| formula | symmetry | theory | formation energy [eV/atom] |
|---|---|---|---|
| LaPd9Zn3 | #12 | r²SCAN | -0.54 |
| Sr4Pt3Ge | #25 | r²SCAN | -0.84 |
| Rb3NpGe2O8 | #12 | r²SCAN+U | -2.30 |
| HfTiBi | #62 | r²SCAN | -0.20 |